Calculated properties

1. MgMnIrO6 (#149): r2SCAN meta-GGA net spin moment 0.00 Bohr magnetons per atom
2. hexagonal VSi2: DFT (PBE) net spin moment 0.00 Bohr magnetons per atom
3. LiVO3 (R3): r2SCAN+rVV10 net spin moment 0.00 Bohr magnetons per atom
4. Cd4BeSe5 (#82): r2SCAN+rVV10 net spin moment 0.00 Bohr magnetons per atom